Computed values

crystal  space group  functional  result
Na4MgGe2S6  C2  r²SCAN  hole mass 4° off the bc-plane normal 0.86 m_0; effective hole mass parallel to b 2.6 m_0; mh* (4° from c) 8.6 m_0
C4H7ON  P-1  r2SCAN+rVV10  hole effective mass at 15° from [11−1] 4.0 m_0; hole effective mass at 20° from the normal to the ac plane 9.6 m_0; hole effective mass at 14° from [101] 22 m_0
CsCl2F  P4/mmm  r2SCAN+rVV10  effective mass of holes in the a–b plane 3.7 m_0; mh* along c 1.7 m_0
La2SiCl2  P-3m1  r2SCAN+rVV10  effective mass of holes in the a–b plane 1.2 m_0; mh* along c 11 m_0
PrHAt2  R3m  r2SCAN+rVV10  effective mass of holes in the a–b plane 1.0 m_0; mh* along c 0.97 m_0
BiNiO(AsO4)  P-1  r2SCAN+U  effective mass of holes at 2° to the b-axis 2.0 m_0; effective mass of holes at 10° to the a-axis 6.4 m_0; hole effective mass at 9 degrees from the direction perpendicular to the ab plane 15 m_0
Sr3CoTaO7  Fmm2  r2SCAN+U  hole effective mass along the a axis 0.43 m_0; effective hole mass parallel to b 0.60 m_0
KPb2MoF8  P2/m  r2SCAN+U  hole effective mass at 11° from [101] 6.9 m_0; effective mass of holes at 23° to the a-axis 20 m_0; effective hole mass parallel to b 22 m_0